First-principles data

Rb₂PdCdHgCl₈ [No. 8] by WC (remark: doubtful: the cell and its end members may not have kept one structure) => ΔE_mix vs. C2/m Rb₂PdHg₂Cl₈ and C2/m Rb₂PdCd₂Cl₈ 1.318 meV per atom